First-principles data

According to r²SCAN+rVV10, the band of the bend of OH bonded to two Al (mixed with the symmetric N-C stretch of CH3 bonded to N; rock of CH3 bonded to N; the higher in wavenumber of 2 such; one mode per cell) at the reacting site after the step O-H* + SiMe2(NMe2)2 → O-SiMe2(NMe2)* + HNMe2 on hydroxylated α-Al2O3(0001), with 15.3 bridging OH per nm² (1.4 nm² cell) (remark: the product may have lower forms) has a band composition (share of the assigned motion) of 48 %.

According to r²SCAN+rVV10, the band of the twist of CH2 bonded to C and Si (mixed with the rock of CH3 bonded to C; the higher in wavenumber of 2 such; one mode per cell) at the reacting site after the step O-H* + Si(nPr)Cl3 → O-Si(nPr)Cl2* + HCl on hydroxylated m-HfO<sub>2</sub>(-111) (2.3 terminal OH and 2.3 μ-OH per nm²) (1.3 nm² cell) (remark: the product may have lower forms) has a band composition (share of the assigned motion) of 35 %.

At the r²SCAN+rVV10 level, the band of the torsion of CH3 bonded to N (mixed with the symmetric Ru-N stretch of N bonded to two C and two Ru; motion of the slab's own bonds; one mode per cell) at the reacting site after the step SiMe3(NMe2) → SiMe3* + NMe2* on Ru(0001), with a quarter layer of O in hcp hollows (2×2) (1.0 nm² cell) (remark: the product may have lower forms) shows a band composition (share of the assigned motion) of 31 %.

At the r²SCAN+rVV10 level, the band of the rock of CH2 bonded to two Ir (mixed with the in-plane vibration of H bonded to three Ir; one mode per cell) at the reacting site after the step Me* → CH2* + H* (earlier: Me is adsorbed alone) on clean Ir(111) surface (1.0 nm² cell) (remark: other bonds also changed, which the equation doesn't show; the product may have lower forms) shows a band composition (share of the assigned motion) of 74 %.

According to r²SCAN+rVV10, the band of the bend of CH bonded to two C and Ru (mixed with the wag of CH2 bonded to two C; the 2nd highest in wavenumber of 7 such; one mode per cell) at the reacting site after the step Ru(chd)(CO)3 → Ru(chd)(CO)2* + CO (chd = 1,3-cyclohexadiene) on β-Si<sub>3</sub>N<sub>4</sub>(0001) (NH<sub>2</sub>: 6.0 nm⁻², NH: 6.0 nm⁻²) (1.5 nm² cell) (remark: the product may have lower forms) has a band composition (share of the assigned motion) of 71 %.

According to r²SCAN+rVV10, the band of the wag of CH2 bonded to two C (mixed with the wag of CH2 bonded to C and N; bend of OH bonded to Si; the higher in wavenumber of 2 such; one mode per cell) at the reacting site after the step O-H* + SiMe3(NC4H8) → O-SiMe2(NC4H8)* + CH4 on low-cristobalite SiO<sub>2</sub>(101) (single-silanol coverage: 4.9 nm⁻²) (1.6 nm² cell) (remark: the product may have lower forms) has a band composition (share of the assigned motion) of 51 %.

At the r²SCAN+rVV10 level, the band of the skeletal bend at C bonded to three C and N (mixed with the skeletal bend at SiH2 bonded to N and O; the 3rd highest in wavenumber of 3 such; one mode per cell) at the reacting site before the step O-SiH2(NHtBu)* + H2O → O-SiH2(OH)* + tBuNH2 (earlier: SiH2(NHtBu)2 binds at O-H and loses NHtBu as tBuNH2) on amorphous InGaZnO<sub>4</sub> with 6.9 OH/nm² (1.2 nm² cell) (remark: one small patch, and a learned potential made the glass) shows a band composition (share of the assigned motion) of 28 %.

At the r²SCAN+rVV10 level, the band of the scissor of GeH2 bonded to C and Si (mixed with the rock of CH3 bonded to Ge; one mode per cell) at the reacting site after the step GeH3CH3(g) → GeH2CH3* + H* (at the two atoms of one dimer (bare Si and bare Si)) on adsorbate-free Si(001)-(2x1) (2.4 nm² cell) (remark: the product may have lower forms) shows a band composition (share of the assigned motion) of 50 %.

According to r²SCAN+rVV10, the band of the rock of CH3 bonded to Si (mixed with the antisymmetric Si-C stretch of CH3 bonded to Si; the 2nd highest in wavenumber of 3 such; 2 modes per cell) at the reacting site after the step SiMe3(NMe2) → SiMe3* + NMe2* on bare GaAs(110) (1.4 nm² cell) (remark: the product may have lower forms) has a band composition (share of the assigned motion) of 45 %.

At the r²SCAN+rVV10 level, the band of the torsion of OH bonded to Ga (mixed with the Ga-O stretch of OH bonded to two Ga; the lower in wavenumber of 2 such; 2 modes per cell) on hydroxylated (010) surface of β-Ga<sub>2</sub>O<sub>3</sub> with terminal and bridging OH densities of 5.8 and 5.8 nm⁻² respectively (1.4 nm² cell) (remark: noisy force constants; less sure, as it couples to atoms that were held) shows a band composition (share of the assigned motion) of 60 %.

According to r²SCAN+rVV10, the band of the bend of OH bonded to Ge (mixed with the antisymmetric N-C stretch of CH3 bonded to N; rock of CH3 bonded to N; one mode per cell) at the reacting site after the step O-H* + Hf(NMe2)4 → O-Hf(NMe2)3* + HNMe2 on dimerized Ge(100)-(2×1) slab with one Ge–OH and one Ge–H bond per dimer (all Ge–OH on the same side of the row) (1.3 nm² cell) (remark: the product may have lower forms) has a band composition (share of the assigned motion) of 61 %.

At the r²SCAN+rVV10 level, the band of the antisymmetric Zr-O stretch of OH bonded to two Zr (2 modes per cell) at the reacting site after the step O-H* + HfCl4 → O-HfCl3* + HCl on OH-terminated monoclinic ZrO<sub>2</sub>(001) (7.5 bridging OH nm⁻²) (1.1 nm² cell) (remark: the product may have lower forms; less sure, as it couples to atoms that were held) shows a band composition (share of the assigned motion) of 37 %.